[r2SCAN+rVV10//rev-vdW-DF2] splitting of Nb(CH3)3Cl2* into Nb(CH3)2Cl2* and CH3* on the NbSi2(10-12) surface with silicon as the outermost layer (remark: the same calculation in rev-vdW-DF2 missed its lab check): activation energy from the adsorbed reactant = 0.17 eV, transition-state energy relative to the gas-phase reactant = -1.51 eV